HfZr2N (Cmc21) / PBEsol / elastic Debye temperature: 370.1 K
CsRbCd2Sb2 (P4mm), sodium dopant on a cadmium site (Na_Cd), 1 of 8 replaced / PBEsol / substitution energy: -0.12 eV
(010) ordered Mg0.5Cd0.5Se surface (Cm), 8.5 Å slab / r2SCAN / ionization energy: 6.31 eV
W2FeB2 (P4/mbm), Ni substituting for Fe, 1 in 6 / PBEsol+DMFT / largest lasting moment of a d shell in the paramagnet: 1.503 μB / largest instantaneous moment of a d shell: 2.127 μB
Pd / PBEsol+DMFT / largest lasting moment of a d shell in the paramagnet: 0.132 μB / largest instantaneous moment of a d shell: 0.735 μB
Sc2S3 (C2/c), neutral Sc vacancy (site 1 of 2), 30-atom cell / PBEsol / calculated widest gap near the Fermi level: 0.973 eV / calculated gap between filled and empty levels: 0.000 eV; vs lab value: undoped Sc2S3 (Fddd): band gap 2.8 eV
Sc8In2AlGa (Imm2) / PBEsol / formation energy: -0.42 eV/atom
MoO2, (111) film, about 8 Å thick, with S for the outermost O / HSEsol / largest spin moment on one atom: 1.405 μB